DFT results

loss of one I atom from adsorbed MoO2I2 to the Mo(110) surface, leaving MoO2I* and I*, at an oxygen precoverage of 10.7 atoms per nm², supercell area of 1.12 nm²; r2SCAN+rVV10//rev-vdW-DF2 (remark: the same calculation in rev-vdW-DF2 missed its lab check on clean surfaces' barriers; the layer has a lower arrangement that the search missed; the barrier may be far too high, as the path may not begin at the reactant's lowest pose; the layer rearranges into a higher form than its reference, and a lower one may exist; no saddle was found on the path); energy of the proposed path's top relative to the gas-phase reactant: -3.50 eV; energy of the proposed path's top less that on the clean surface, both relative to the gas: 3.12 eV
SiH2F2* → SiHF2* + H* on Ru(0001); r2SCAN+rVV10//rev-vdW-DF2 (remark: the same calculation in rev-vdW-DF2 missed its lab check; it probably has a faster way to split; no saddle was found on the path; a reactant or product has no intact minimum); energy of the proposed path's top relative to the gas-phase reactant: -0.31 eV